DFT (r2SCAN) run on CrFe2Rh in I4/mmm, (101)-oriented surface, outermost layer half a layer of Cr, subsurface Fe finished: surface energy = 2.30 J/m²
DFT (r2SCAN) run on Co2Ge2Sr in I4/mmm, (001)-oriented surface, outermost layer half a layer of Sr, subsurface Ge finished: surface energy = 1.05 J/m²
r²SCAN+rVV10 run on Ba2Se3Zn in Pnma, (100)-oriented surface, outermost layer Ba, subsurface Se, half a layer of Ba, Se, Zn and Se finished: surface energy = 0.72 J/m²
DFT (r2SCAN) run on LaPdGe2 in Cmcm, (001) surface, ending in LaPdGe2 over LaPdGe2 finished: surface energy = 0.96 J/m²
DFT (r2SCAN) run on Ir2O6Sr in P-31m, (10-11)-oriented surface, outermost layer 2 O, subsurface Ir finished: surface energy = 0.88 J/m²
DFT (r2SCAN) run on Ge2Ni2Y in I4/mmm, (103)-oriented surface, outermost layer Ni, subsurface Ge finished: surface energy = 1.21 J/m²
r²SCAN+rVV10 run on Ba2CaSe4Sr in P2/m, (20-1)-oriented surface, outermost layer half a layer of SrCa, subsurface Se finished: surface energy = 0.84 J/m²
DFT (r2SCAN) run on wadsleyite (Mg2O4Si), (001)-oriented surface, outermost layer half a layer of Mg4O4, subsurface 2 O finished: surface energy = 1.53 J/m²